## an O vacancy in a stack of amorphous HfO2 between TiN(001) electrodes, 5.5 Å from the electrode's outer plane at interface 2, in the amorphous HfO2, at a site bonded to 3 Hf, 8.6×10¹³ per cm²
hybrid DFT (HSE06) results
remark: one site in one model; includes another atom's leaving its site; includes a wider rearrangement of the stack; not checked against measurements
formation energy at the Fermi energy of the electrode, using the O2 molecule as the chemical potential reference: 5.85 eV
scavenging energy for moving this site's O to an interstitial site inside the electrode (negative = favourable): 7.51 eV
E_scav(O), this site → pre-existing V_N in the electrode (negative = exothermic): 1.82 eV
energy cost of taking O from this site to the nearer interface (negative = energy gain): 1.37 eV

## O interstitial in an amorphous ZrO2 stack between TiN(001) electrodes with 5.2 nm⁻² excess O, 1.9 Å from the electrode's outer plane at interface 1, 8.6×10¹³ per cm²
DFT (r2SCAN) results
remark: one site in one model; not checked against measurements
formation energy at the Fermi energy of the electrode, using the O2 molecule as the chemical potential reference: -1.15 eV